Calculated properties

pristine Mo(110), ordered monolayer of the alkyne C12H5F17 (R-C≡CH → RCC* + ½ H2, R = 1H,1H,2H,2H-perfluorodecyl) by r2SCAN+rVV10 on rev-vdW-DF2 geometries (remark: not checked against measurements; a small difference, which magnifies errors) -> ΔE per added molecule (2.38 → 2.86 molecules/nm², ΔE < 0 favorable) -4.2 eV, ΔE per added molecule (2.86 → 3.58 molecules/nm², ΔE < 0 favorable) -4.9 eV
pristine Cu(111), ordered monolayer of the thiol C7H8S (R-SH → RS* + ½ H2, R = benzyl) by optB88-vdW on rev-vdW-DF2 geometries (remark: not checked against measurements; without the metal adatoms that real thiolates bind; a small difference, which magnifies errors) -> ΔE per added molecule (3.64 → 4.55 molecules/nm², ΔE < 0 favorable) -1.8 eV, ΔE per added molecule (4.55 → 5.21 molecules/nm², ΔE < 0 favorable) 0.8 eV
bare TiN(100), inhibitor layer of HCOOH (bound by HCOOH → CHO2* + ½ H2), 1.78 nm² cell by r2SCAN+rVV10 (remark: this method missed its lab check on layers' densities and losses; its electronic state is in doubt) -> reaction energy per additional molecule on increasing the coverage from 3.9 to 4.5 nm⁻² -2.49 eV, reaction energy per additional molecule on increasing the coverage from 4.5 to 5 nm⁻² -2.46 eV, reaction energy per additional molecule on increasing the coverage from 5 to 5.6 nm⁻² -2.37 eV, reaction energy per additional molecule on increasing the coverage from 5.6 to 6.2 nm⁻² -0.15 eV
a-Al₂O₃ (7.2 OH/nm²), inhibitor layer of 1-octanethiol (bound by OctSH + OH* → C8H17S* + H2O), simulation cell cross-section 1.11 nm² by ωB97M-V//r2SCAN+rVV10 (remark: r2SCAN+rVV10 missed its lab check on layers' densities and losses; one patch of a glass that a learned potential made; the slab has a lower form) -> reaction energy per additional molecule on increasing the coverage from 0 to 0.9 nm⁻² -0.42 eV, reaction energy per additional molecule on increasing the coverage from 0.9 to 1.8 nm⁻² -0.26 eV, reaction energy per additional molecule on increasing the coverage from 1.8 to 2.7 nm⁻² -0.23 eV, reaction energy per additional molecule on increasing the coverage from 2.7 to 3.6 nm⁻² -0.23 eV
Cu2O(100) with 5.6 bridging OH per nm² (a model of copper's native oxide), inhibitor layer of 3-hexyne (bound by hexyne + H* → C6H11*), 1.43 nm² cell by HSE06-D3(BJ)//r2SCAN+rVV10 (remark: r2SCAN+rVV10 missed its lab check on layers' densities and losses; this layer may not form) -> reaction energy per additional molecule on increasing the coverage from 0 to 0.7 nm⁻² -1.81 eV, reaction energy per additional molecule on increasing the coverage from 0.7 to 1.4 nm⁻² -1.88 eV, reaction energy per additional molecule on increasing the coverage from 1.4 to 2.1 nm⁻² -1.94 eV, reaction energy per additional molecule on increasing the coverage from 2.1 to 2.8 nm⁻² -1.57 eV, reaction energy per additional molecule on increasing the coverage from 2.8 to 3.5 nm⁻² -0.59 eV
amorphous WO₃ surface bearing 4.1 OH groups per square nanometer, a model of the native oxide on W metal, inhibitor layer of acetylacetone (enol) (bound by Hacac → C5H7O2* + H*), simulation cell cross-section 1.46 nm² by rev-vdW-DF2//r2SCAN+rVV10 (remark: r2SCAN+rVV10 missed its lab check on layers' densities and losses; one more molecule would fit; one patch of a glass that a learned potential made; this layer may not form) -> reaction energy per additional molecule on increasing the coverage from 0 to 0.7 nm⁻² -1.09 eV, reaction energy per additional molecule on increasing the coverage from 0.7 to 1.4 nm⁻² -0.02 eV
bare W(110) surface, inhibitor layer of butyltrihydroxysilane (bound by Si(nBu)(OH)3 → SiC4H11O3* + ½ H2), simulation cell cross-section 1.48 nm² by r2SCAN+rVV10 (remark: this method missed its lab check on layers' densities and losses; its electronic state is in doubt) -> reaction energy per additional molecule on increasing the coverage from 4.7 to 5.4 nm⁻² -1.82 eV, reaction energy per additional molecule on increasing the coverage from 5.4 to 6.1 nm⁻² 1.09 eV
SiO₂(0001) (α-quartz, 9.7 geminal SiOH/nm²), ordered monolayer of the aminosilane C10H17NSi (O-H* + R-SiMe2(NMe2) → O-SiMe2R* + HNMe2, R = phenyl) by r2SCAN+rVV10 on rev-vdW-DF2 geometries (remark: not checked against measurements; a small difference, which magnifies errors) -> ΔE per added molecule (1.95 → 2.44 molecules/nm², ΔE < 0 favorable) -0.5 eV
amorphous Si₃N₄ with surface densities of 4.3 NH₂ and 4.3 NH per nm², inhibitor layer of phenol (bound by phenol → C6H5O* + H*, opening a bond of the surface), simulation cell cross-section 1.16 nm² by rev-vdW-DF2//r2SCAN+rVV10 (remark: r2SCAN+rVV10 missed its lab check on layers' densities and losses; one patch of a glass that a learned potential made; sensitive to the site; the slab has a lower form) -> reaction energy per additional molecule on increasing the coverage from 0 to 0.9 nm⁻² -1.61 eV, reaction energy per additional molecule on increasing the coverage from 0.9 to 1.7 nm⁻² -1.65 eV, reaction energy per additional molecule on increasing the coverage from 1.7 to 2.6 nm⁻² -0.97 eV
(1̄11) face of bare monoclinic ZrO₂, ordered monolayer of the phosphonic acid C12H27O3P (R-PO(OH)2 → RPO3H* + H*, R = dodecyl, H* on a surface anion) by optB88-vdW on rev-vdW-DF2 geometries (remark: not checked against measurements; a small difference, which magnifies errors; at one density or more, a proton has passed between the heads, so the equation gives their average form; at one density or more, protons moved, so the layer isn't quite the equation's product) -> ΔE per added molecule (2.25 → 4.51 molecules/nm², ΔE < 0 favorable) -3.2 eV
bare C54 TiSi₂(001) surface, inhibitor layer of butylphosphonic acid (bound by BuPO3H2 → PC4H10O3* + H*), simulation cell cross-section 1.57 nm² by optB88-vdW//r2SCAN+rVV10 (remark: r2SCAN+rVV10 missed its lab check on layers' densities and losses; sensitive to the site; the slab has a lower form) -> reaction energy per additional molecule on increasing the coverage from 3.8 to 4.5 nm⁻² -1.34 eV
clean TiO₂ anatase (101), ordered monolayer of the phosphonic acid C18H39O3P (R-PO(OH)2 → RPO3H* + H*, R = octadecyl, H* on a surface anion) by rev-vdW-DF2 (remark: not checked against measurements; a small difference, which magnifies errors) -> ΔE per added molecule (2.58 → 3.45 molecules/nm², ΔE < 0 favorable) -3.4 eV
amorphous HfO2 with 6.7 OH per nm², inhibitor layer of trimethylamine (bound by NMe3 → NMe3*), 1.19 nm² cell by rev-vdW-DF2//r2SCAN+rVV10 (remark: r2SCAN+rVV10 missed its lab check on layers' densities and losses; one patch of a glass that a learned potential made; this layer may not form) -> reaction energy per additional molecule on increasing the coverage from 0 to 0.8 nm⁻² -1.00 eV
O-precovered Ru(0001) (θ = 0.25 ML, hcp hollows, 2×2 structure), inhibitor layer of (dimethylamino)trimethylsilane (bound by SiMe3(NMe2) → SiC3H9* + C2H6N*), simulation cell cross-section 1.76 nm² by r2SCAN+rVV10 (remark: this method missed its lab check on layers' densities and losses) -> reaction energy per additional molecule on increasing the coverage from 0 to 0.6 nm⁻² -2.33 eV, reaction energy per additional molecule on increasing the coverage from 0.6 to 1.1 nm⁻² -2.13 eV, reaction energy per additional molecule on increasing the coverage from 1.1 to 1.7 nm⁻² -1.27 eV
amorphous MoO₃ with an OH density of 4.1 nm⁻², as a model of native Mo oxide, inhibitor layer of pyridine (bound by pyridine → C5H4N* + H*), simulation cell cross-section 1.46 nm² by HSE06-D3(BJ)//r2SCAN+rVV10 (remark: r2SCAN+rVV10 missed its lab check on layers' densities and losses; its electronic state is in doubt; one patch of a glass that a learned potential made; sensitive to the site; some protons have moved; this layer may not form) -> reaction energy per additional molecule on increasing the coverage from 0 to 0.7 nm⁻² -2.21 eV, reaction energy per additional molecule on increasing the coverage from 0.7 to 1.4 nm⁻² -1.64 eV
hydrogen-terminated silicon (111) surface with a single hydrogen atom on every outermost silicon atom, ordered monolayer of the alkene C13H26 (Si-H* + R-CH=CH2 → Si-CH2CH2R*, R = undecyl) by optB88-vdW on rev-vdW-DF2 geometries (remark: not checked against measurements; a small difference, which magnifies errors) -> ΔE per added molecule (3.13 → 3.91 molecules/nm², ΔE < 0 favorable) -2.8 eV, ΔE per added molecule (3.91 → 5.21 molecules/nm², ΔE < 0 favorable) -0.2 eV
bare Au(111), ordered monolayer of the phosphonic acid C8H19O3P (R-PO(OH)2 → RPO3* + H2, R = octyl) by BEEF-vdW on rev-vdW-DF2 geometries (remark: not checked against measurements; without the herringbone reconstruction; a small difference, which magnifies errors) -> ΔE per added molecule (3.43 → 3.92 molecules/nm², ΔE < 0 favorable) 1.7 eV, ΔE per added molecule (3.92 → 4.58 molecules/nm², ΔE < 0 favorable) 2.0 eV